According to r²SCAN+rVV10, monoclinic Y₄PTeSe₂ [P2/m, No. 10] has an occupied Te 5p band center relative to the Fermi level of -4.47 eV, a selenium 4p occupation number per atom of 4.6 and an occupied Se 4p band center relative to the Fermi level of -4.90 eV.
At the r²SCAN+rVV10 level, rhombohedral Ti₃InSe₆ [R3̄, No. 148] shows an occupied Se 4p band center relative to the Fermi level of -3.38 eV.
At the r²SCAN+rVV10 level, tetragonal BiIn₃ [P4/mmm, No. 123] shows an occupied Bi 6p band center relative to the Fermi level of -2.73 eV.
According to r2SCAN, La2Rh4AsP3 [P-4m2] has an occupied As 4s band center relative to the Fermi level of -11.96 eV, an arsenic 4p occupation number per atom of 3.3, an occupied As 4p band center relative to the Fermi level of -4.46 eV, a phosphorus 3p occupation number per atom of 3.5 and an occupied P 3p band center relative to the Fermi level of -4.40 eV.